Calculated properties

Crystal; Symmetry; Case; Theory; Result
LiLa2CuO2S2; P-4m2; Mg substituting for Cu, 1 in 4; r2SCAN; "unit-cell edge length a 4.015 angstrom; unit-cell parameter c 8.650 angstrom; doped-site bond distance d_avg, averaged over the 4 nearest neighbours 2.432 angstrom; relative change in mean atomic volume 2.070 %"
TiGe3O8; Pmmm; Sb substituting for Ti, 1 in 4; r2SCAN; "unit-cell edge length a 2.899 angstrom; length of lattice vector b 6.330 angstrom; unit-cell parameter c 6.341 angstrom; doped-site bond distance d_avg, averaged over the 6 nearest neighbours 1.956 angstrom; relative change in mean atomic volume 0.923 %"